DFT results

Ni12CuGa3 (P4/mmm)
functional: r2SCAN
Cu-site Vzz: -0.19 ×10²¹ V/m²
Cu quadrupolar asymmetry parameter ηQ: 0.00
magnitude of e²qQ/h at the Cu site: 1.02 MHz
position of the highest-frequency peak in the copper NQR spectrum: 0.511 MHz